Calculated properties

SiH2(NEt2)2 adsorbed on α-cristobalite SiO2(101) with 4.9 Si-CH3 per nm², intact molecule, surface coverage 0.61 nm^-2 / HSE06-D3//r2SCAN+rVV10 (remark: not checked against measurements) / E_ads (negative for stable adsorption): -0.65 eV